Simulation summary

Q: What does AM05 give for galena (PbS) (Fm-3m) (-0.5% biaxial strain in the (110) plane)?
A: The elastic strain energy is 0.430 meV atom⁻¹ and the direction-averaged in-plane stress σ$_{ip}$ (positive for tension) is -0.535 GPa.